Simulation summary

η-AuSn4 (Ccce), +1% biaxial strain in the (001) plane / PET-MAD-S 1.6 (machine-learned potential) / strain energy Es 1.199 meV atom⁻¹ / mean in-plane stress (negative in compression) 0.742 GPa